## InGa4P4Sb [R3m]
PET-OMAD-S (machine-learned potential) results
formation energy: -0.26 eV per atom